Calculated properties

At the LAK on r2SCAN geometries level, an O atom (bonded to 3 In at 2.05 to 2.12 Å) in amorphous In-Ga-Zn oxide (In:Ga:Zn = 10:1:1) (defect-free, quenched sample 6) (remark: such values missed their lab check; a learned potential made the glass) shows an oxygen-17 quadrupolar coupling C_Q of 4.08 MHz. According to HSE06 on r2SCAN geometries, an In atom (bonded to 6 O; 3.67 Å from the defect) at an O vacancy (charge 0; the missing O was bonded to 2 In and 2 Zn; nearest metals Zn at 1.5 Å, In at 1.9 Å, In at 2.0 Å, Zn at 2.9 Å and Zn at 3.5 Å) in amorphous In-Ga-Zn-O (In:Ga:Zn = 5:1:3) (remark: such values missed their lab check, which had only other elements; a learned potential made the glass; the structure isn't a minimum in HSE06) has a ¹¹⁵In NQCC (C_Q) of -251 MHz. At the PBEsol on r2SCAN geometries level, vacancy-mediated Zn diffusion on the N sublattice in tetragonal TiTaN<sub>2</sub> (titanium tantalum nitride) (I4<sub>1</sub>/amd, No. 141) (an ordered alloy) (remark: the same calculation in r2SCAN missed its lab check; diffusion in real samples may be far faster) shows an activation energy of diffusion with equilibrium vacancies, referenced to N<sub>2</sub> of 4.58 eV. At the DD-r2SCAN level, a vanadium-on-Si substitution in sinoite (N<sub>2</sub>OSi<sub>2</sub>) (net spin 2 μB at charge -1 and 3 μB at charge -2) (remark: such values missed their lab check) shows a full width at half maximum of the emission band at 0 K for hole capture at charge -2 of 0.63 eV. At the r²SCAN level, amorphous In-Ga-Zn oxide (In:Ga:Zn = 2:1:3) (defect-free) (remark: such values missed their lab check; a learned potential made the glass) shows a maximum mean magnitude of the ⁶⁷Zn nuclear quadrupole coupling constant C_Q over 7 quenched samples of 23.1 MHz, a 1σ sample-to-sample spread in the mean absolute ⁶⁷Zn quadrupolar coupling constant C_Q across 7 quenched samples of 1.6 MHz, a mean size of the quadrupole coupling C_Q of ⁷¹Ga, mean over 7 quenched samples of 15.0 MHz, a gallium-71 mean absolute C_Q (min of 7 quenched samples) of 13.6 MHz, an average magnitude of the ⁷¹Ga quadrupole coupling constant C_Q, maximum of 7 quenched samples of 16.7 MHz and a 1σ of the mean absolute ⁷¹Ga C_Q over 7 quenched samples of 1.1 MHz. At the r2SCAN on HSE06 geometries level, Ti<sub>Al</sub>–C<sub>N</sub> in wurtzite AlN (P6<sub>3</sub>mc, No. 186) (charge -1, spin 1/2, about Cs symmetry, nucleus: N with 3 Al at 1.85 to 1.86 Å and 1 Ti at 2.10 Å, 2.1 Å from the atom with the most spin) shows a ¹⁴N nuclear quadrupole coupling constant of 0.34 MHz and a Voronoi spin population of the atom of 0.041 electrons. According to optB88-vdW//rev-vdW-DF2, the reaction Rh(acac)(cod)* → Rh(cyclo[CH2CH2CHCHCH2CHCHCH])(acac)* + H* on Rh(211) precovered with 5.6 Al per nm² (1.78 nm² cell, acac: acetylacetonate, cod: 1,5-cyclooctadiene) (remark: the same calculation in rev-vdW-DF2 missed its lab check on clean surfaces' barriers; it may split as it lands) has an E<sub>a</sub> from the adsorbed reactant of 1.51 eV. At the RPBE level, an isolated cobalt adatom on the (0001) surface of titanium subjected to 3% tensile biaxial strain (remark: not checked against measurements; the adatom is metastable, as it's lower once it enters or rearranges the surface; functionals disagree on its spin) shows an activation energy for adatom hopping along the easiest direction of 0.207 eV.